First-principles data

## (111) facet of Y2O3 in the bixbyite structure, hydroxylated to 3.1 bridging OH per nm², surface Y atom (bonded to 5 O, and to O of the adsorbate; 1.5 Å below the adsorbate-free surface's top heavy atom) beside reacted HCOOH (split into CHO2 (on Y) and H (on O)), coverage 0.52 × 10¹⁴ cm⁻²
HSE06 ΔSCF on r2SCAN+rVV10 geometries results
remark: its lab check passed, but had no case like this; other products may be lower; less sure for a transition metal in a compound
Y 3d5/2 CLS relative to the substrate component: 0.54 eV